Simulation summary

Crystal & Symmetry & Method & Computed bandgap energy [eV] & measured \\
\hline
Cs$_{2}$TeO$_{4}$ & Pnma, #62 & DD-r²SCANH with spin-orbit coupling & 7.20 & - \\
Mo$_{8}$GeSi$_{15}$ & P4mm, #99 & r²SCAN & 0.00 & - \\
NaCu$_{5}$S$_{3}$ & Cmcm, #63 & HSE06 & 0.87 & NaCu5S3 (P6322): optical gap 0.49 eV (hydrothermally synthesised, diffuse reflectance) \\
Zn$_{5}$AlV$_{5}$O$_{17}$(CO$_{4}$) & P1, #1 & r²SCANh & 2.56 & - \\
CuMg30BSe32 & C2 & HSEsol & 2.54 & - \\
Cs11Be3Ge4F13 & R3 & r²SCAN & 2.21 & - \\
Tl2Ga2Se3S & C2/c & DD-r²SCANH with spin-orbit coupling & 2.26 & - \\
Cr3Pt2N2 & P-3m1 & PBEsol & 0.00 & - \\
LiLa$_{2}$AsO$_{6}$ & R$\bar{3}$, #148 & HSE06 & 5.98 & - \\
K$_{6}$MnSe$_{4}$ & P6$_{3}$mc, #186 & HSE06 & 2.53 & - \\
ZnSiN$_{2}$ & P$\bar{4}$m2, #115 & HSE06 & 4.13 & - \\
K$_{2}$MgTiO$_{4}$ & Pca2$_{1}$, #29 & HSE06 & 5.85 & - \\
CsLaRh4Si4 & P4/mmm, No. 123 & r²SCAN & 0.00 & - \\
Cu$_{2}$CdGeTe$_{2}$S$_{2}$ & C2, #5 & r²SCAN+rVV10 & 0.41 & - \\
Mg4W3TeO16 & P2 & HSE06 & 4.68 & - \\
BaMo$_{6}$O$_{12}$ & I4/m, #87 & HSE06 & 1.51 & - \\
Na6Zr14N21 & P-3 & r²SCAN & 0.00 & - \\
ScZr$_{6}$Pb$_{2}$C$_{6}$ & R$\bar{3}$m, #166 & r²SCAN & 0.00 & - \\
Ga$_{3}$Te$_{2}$S & Cm, #8 & HSE06 & 1.40 & - \\
CaScHf$_{3}$N$_{5}$ & C2/m, #12 & r²SCAN & 0.00 & - \\
scheelite ZrGeO$_{4}$ & - & DD-r²SCANH with spin-orbit coupling & 6.64 & - \\
AlOBr & Pca2$_{1}$, #29 & HSE06+D3 & 4.46 & - \\
KWO3 & Cmcm & r²SCAN & 0.00 & - \\
Bi$_{2}$O$_{5}$ & C2/c, #15 & HSE06 with spin-orbit coupling & 0.42 & - \\